First-principles data

At the r2SCAN+rVV10 level, CoScTe (F-43m, cubic) shows a bulk modulus K of 125 GPa.
According to DFT-r2SCAN, V2Mn3Al (P-3m1, trigonal) has a bulk modulus K of 99 GPa.